r2SCAN on r2SCAN+rVV10 geometries predicts that a free-standing (001) film of 6 cation layers cut from polar orthorhombic (Pca21) Hf0.5Zr0.5O2 (polar axis c, Hf and Zr in alternate planes, 1×2 cell, with 2 × (OH⁻ added on the positive face and H⁺ added on the negative face), doped with 2 La for Hf and 1 O vacancy per 53 Å² cell, dopants in the outermost cation layer at the polarization's negative face) (remark: not checked against measurements) has a dopant solution energy (source: hexagonal La₂O₃, sink: monoclinic HfO₂) of -0.744 eV per La.